| formula | case | theory | remark | result |
|---|---|---|---|---|
| m-ZrO2 | N_i, charge -1, on the O site with 3 Zr at 2.05 to 2.16 Å, atom: N with 1 O at 1.49 Å and 3 Zr at 2.11 to 2.17 Å, part of the defect | r2SCAN ΔSCF | such values missed their lab check | N 1s XPS chemical shift vs. N on the O site (q = -1) 2.07 eV; N 1s BE shift due to initial-state effects, relative to the N-on-O defect at q = -1 1.69 eV; core-hole screening contribution to the N 1s binding-energy shift with respect to substitutional N_O with charge -1 0.38 eV |
| OH-terminated α-Al2O3(0001) with a bridging-OH coverage of 15.3 per nm² | reaction O-H* + SiMe3(NC4H8) → O-SiMe3* + pyrrolidine (first ligand exchange), 1.37 nm² surface cell | r2SCAN+rVV10 | this method missed its lab check on barriers | activation energy with respect to the adsorbed reactant 2.03 eV; apparent activation energy (TS relative to the separated reactants) 1.13 eV; backward barrier from the adsorbed products 2.06 eV; energetic span δE, max(Ej − Ei) with state j after state i, desorption included 2.03 eV |
| Ge in place of one Co atom 3.0 Å below the Co/Si-terminated CoSi(100) surface | - | rev-vdW-DF2 | this method missed its lab check on pure metals; the clean slab may be magnetic; metastable, as a structure with a displaced host atom lies over 1 eV lower | substitution energy ΔE_sub (Ge source: solid Ge, Co sink: bulk ferromagnetic Co) 2.88 eV |
| two-atom system of uncharged O and Se in free space | lowest-lying state found, measured from the free-atom dissociation limit | scalar-relativistic PBE0 | not checked against measurements | potential energy of interaction with the atoms 0.15 Å apart 9130.2 eV; potential energy of interaction with the atoms 0.2 Å apart 5239.5 eV; potential energy of interaction with the atoms 0.25 Å apart 3357.4 eV; potential energy of interaction with the atoms 0.3 Å apart 2246.5 eV; potential energy of interaction with the atoms 0.35 Å apart 1525.1 eV; potential energy of interaction with the atoms 0.4 Å apart 1064.2 eV |